Simulation summary

* tetragonal In4PAsSb2 [P-4m2], Si_{In} (next to 2 P and 2 Sb), 1-in-16 replacement: PBEsol+D3(BJ) calculated E_LUMO − E_HOMO 0.000 eV
* tetragonal AgAl3As2Se2 [P-4m2], P_{Se}, 1-in-8 replacement: HSE calculated E_LUMO − E_HOMO 0.000 eV
* stannite Cu2CdGeTe4: HSE12s calculated E_LUMO − E_HOMO 0.742 eV
* rhombohedral Co8Ge3Si5 [R3]: GGA-PBEsol calculated E_LUMO − E_HOMO 0.000 eV
* SnW2MoS8 [P-6m2], Re substituting for Mo, 1 in 4: LDA calculated E_LUMO − E_HOMO 0.000 eV
* orthorhombic MgSnO2 [Aem2], O_{i}^×, simulation box of 32 atoms: HSE06+D3(BJ) calculated E_LUMO − E_HOMO 0.726 eV
* cubic Zn3N2: AM05 calculated E_LUMO − E_HOMO 0.000 eV
* HfTi2Zn3 [P4/mmm], neutral Zn-on-Ti antisite, 24-atom cell: r²SCAN+SOC calculated E_LUMO − E_HOMO 0.000 eV